With DFT (PBEsol), we obtain for CaCdSnH2 (P3m1) a lowest Γ-point phonon frequency excluding acoustic modes (imaginary reported as negative) of 55.60 cm^-1.
With DFT-LDA, we obtain for ordered Hf0.5Zr0.5O2 (P-4m2, tetragonal) (biaxial ε∥ = -0.8%, (001) plane) a hole effective mass (harmonic mean over directions) of 1.217 m_e, a strain energy per atom of 2.676 meV/atom and an average in-plane stress (σxx + σyy)/2 (tensile > 0) of -5.096 GPa.
With DFT (PBE), we obtain for TiNbAl2 (Cmmm, orthorhombic) an electronic density of states near the Fermi level (within about 0.2 eV) of 0.623 states/eV per atom and a mean Fermi speed of 4.277 10⁵ m/s.
Calculations on PtCuAl2 (P2/m, monoclinic) with EAM (force field) (remark: doubtful: it relaxed to a cell whose proportions differ from the given one's by over 8%) yield a Hill-averaged shear modulus GH of 48.42 GPa, a Young's modulus (Voigt–Reuss–Hill average) of 130.6 GPa, a polycrystalline Poisson's ratio ν (Hill average) of 0.349, a polycrystalline longitudinal sound velocity of 4.802 km s⁻¹, a transverse sound velocity vt of the polycrystalline aggregate of 2.312 km s⁻¹ and a Debye temperature from elastic constants of 318.6 K.
When unstrained ZrC (rock salt, Fm-3m) is measured, the bulk modulus is 223 GPa (single crystal, from measured single-crystal elastic constants). With DFT (PBEsol), we obtain for ZrC (Fm-3m, cubic) (in the unit cell of TaC) a bulk modulus of 413 GPa.
Calculations on TlInAsBr (Fmmm) with rVV10 (remark: doubtful: it includes the strain energy of another functional's geometry) yield a formation enthalpy of -0.35 eV/atom.
With rev-vdW-DF2, we obtain for ordered W0.5Mo0.5SSe (P-6m2, hexagonal) (+0.5% axial strain in the [1-100] direction) a strain energy per atom of 0.254 meV/atom and a σ_uniaxial (tensile > 0) of 0.967 GPa.
With PET-OMat-S (machine-learned potential), we obtain for Ag3NbS2Te2 (Cmm2, orthorhombic) a lowest Γ-point phonon frequency excluding acoustic modes (imaginary reported as negative) of 22.54 cm^-1.
With r2SCAN meta-GGA, we obtain for HfTaMo2 (P4/mmm, tetragonal) a formation enthalpy of -0.07 eV/atom.
With revTPSS, we obtain for cotunnite-type CaH2 (Pnma) (+4.5% shear strain between [001] and [100]) a calculated Eg (direct) of 4.177 eV.
With PBE+D3(BJ), we obtain for Bi3Se4 (R-3m, rhombohedral) (-0.8% axial strain in the [1-100] direction) (remark: doubtful) a strain energy per atom of -0.162 meV/atom.
Calculations on ordered Cd0.25Zn0.75S0.5Te0.5 (Cmm2, orthorhombic) (uniaxially strained by +1.5% along [001], zero transverse strain) with DFT (PBE) yield a hole effective mass (harmonic mean over directions) of 0.198 m_e, a strain energy per atom of 1.211 meV/atom and a σ_uniaxial (tensile > 0) of 0.996 GPa.
Calculations on NiSi2 (Fm-3m, cubic) (+1.2% axial strain in the [001] direction) with PET-OMat-S (machine-learned potential) yield a strain energy per atom of 0.476 meV/atom and a σ_uniaxial (tensile > 0) of 0.935 GPa.
With GFN1-xTB (tight binding), we obtain for SnSi5C6 (P3m1, trigonal) (biaxial ε∥ = -1.2%, (0001) plane) a CBM effective mass of 0.87 m_e.
Calculations on BiVSe4 (Cmcm, orthorhombic) with PBE+D3(BJ) yield a formation enthalpy of -0.26 eV/atom.
With DFT (PBE), we obtain for PdPt3Ge2Si2 (Pm, monoclinic) (biaxial ε∥ = +2.4%, (001) plane) a maximum first-shell bond length around silicon of 3.050 angstrom and a lattice strain Δd/d0 of the (001) planes of -2.394 %.